Calculations on the formation of IrH2(CH3)(PF3)3 from IrH(PF3)3 and CH4 by gas-phase oxidative addition with transition-state theory with Eckart tunneling on ωB97M-V//ωB97X-D3(BJ) (remark: this method missed its lab check on rates; may be far slower at low pressure) yield a log10 of the reaction probability per collision (100 °C, high-pressure limit) of -10.8, a log10 of the reaction probability per collision (200 °C, high-pressure limit) of -9.5, a log10 of the reaction probability per collision (300 °C, high-pressure limit) of -8.6 and a log10 of the reaction probability per collision (400 °C, high-pressure limit) of -7.9.
With transition-state theory with Eckart tunneling on ωB97M-V//ωB97X-D3(BJ), we obtain for the gas-phase protolysis TaBr3I2 + HI → TaBr2I3 + HBr (remark: this method missed its lab check on rates) a log10 of the reaction probability per collision (100 °C, high-pressure limit) of -8.9, a log10 of the reaction probability per collision (200 °C, high-pressure limit) of -8.0, a log10 of the reaction probability per collision (300 °C, high-pressure limit) of -7.4 and a log10 of the reaction probability per collision (400 °C, high-pressure limit) of -6.9.
With transition-state theory with Eckart tunneling on ωB97M-V//ωB97X-D3(BJ), we obtain for the formation of RhH2F(CO)3 from RhH(CO)3 and HF by gas-phase oxidative addition (remark: this method missed its lab check on rates; may be far slower at low pressure) a log10 of the reaction probability per collision (100 °C, high-pressure limit) of -22.4, a log10 of the reaction probability per collision (200 °C, high-pressure limit) of -18.5, a log10 of the reaction probability per collision (300 °C, high-pressure limit) of -16.0 and a log10 of the reaction probability per collision (400 °C, high-pressure limit) of -14.2.
With transition-state theory with Eckart tunneling on ωB97M-V//ωB97X-D3(BJ), we obtain for the gas-phase abstraction Al(CH3CH(CH3)O)(CH3)2 + Br → Al(CH3CH(CH3)O)(CH2)(CH3) + HBr (remark: the pair may be trapped as a complex) a log10 of the reaction probability per collision (100 °C, high-pressure limit) of -8.6, a log10 of the reaction probability per collision (200 °C, high-pressure limit) of -7.4, a log10 of the reaction probability per collision (300 °C, high-pressure limit) of -6.5 and a log10 of the reaction probability per collision (400 °C, high-pressure limit) of -5.9.
With transition-state theory with Eckart tunneling on ωB97M-V//ωB97X-D3(BJ), we obtain for the gas-phase reaction between Ga(CH3)3 and atomic F yielding Ga(CH2)(CH3)2 and HF by abstraction (remark: in ωB97M-V at 300 °C it's limited by collisions, so only an upper bound; overstated, as the saddle lies below the reactants; the pair may be trapped as a complex) a log10 of the reaction probability per collision (100 °C, high-pressure limit) of 0.0, a log10 of the reaction probability per collision (200 °C, high-pressure limit) of 0.0, a log10 of the reaction probability per collision (300 °C, high-pressure limit) of 0.0 and a log10 of the reaction probability per collision (400 °C, high-pressure limit) of 0.0.
Calculations on the gas-phase formation of VH(O)Cl2 and SiHCl3 from VOCl3 and SiH2Cl2 via ligand exchange with transition-state theory with Eckart tunneling on ωB97M-V//ωB97X-D3(BJ) (remark: not checked against measurements) yield a log10 of the reaction probability per collision (100 °C, high-pressure limit) of -19.7, a log10 of the reaction probability per collision (200 °C, high-pressure limit) of -16.8, a log10 of the reaction probability per collision (300 °C, high-pressure limit) of -14.8 and a log10 of the reaction probability per collision (400 °C, high-pressure limit) of -13.5.
With transition-state theory with Eckart tunneling on ωB97M-V//ωB97X-D3(BJ), we obtain for the gas-phase protolysis WOF4 + CH3CH(CH3)OH → WO(CH3CH(CH3)O)F3 + HF (remark: this method missed its lab check on rates; overstated, as the saddle lies below the reactants) a log10 of the reaction probability per collision (100 °C, high-pressure limit) of -4.7, a log10 of the reaction probability per collision (200 °C, high-pressure limit) of -5.0, a log10 of the reaction probability per collision (300 °C, high-pressure limit) of -5.1 and a log10 of the reaction probability per collision (400 °C, high-pressure limit) of -5.2.
Calculations on the gas-phase protolysis TiCpCl3 + HI → TiCpCl2I + HCl with transition-state theory with Eckart tunneling on ωB97M-V//ωB97X-D3(BJ) (remark: this method missed its lab check on rates) yield a log10 of the reaction probability per collision (100 °C, high-pressure limit) of -15.2, a log10 of the reaction probability per collision (200 °C, high-pressure limit) of -13.1, a log10 of the reaction probability per collision (300 °C, high-pressure limit) of -11.6 and a log10 of the reaction probability per collision (400 °C, high-pressure limit) of -10.6.